MnTiGe (P-62m, No. 189) by r2SCAN meta-GGA => formation energy -0.6 eV atom⁻¹
IrO₃H (C2/c, No. 15) by r2SCAN meta-GGA => density 9.01 g/cm^3, cohesive energy (E_coh) 4.41 eV atom⁻¹, density of states at the Fermi level 0.457 per eV per atom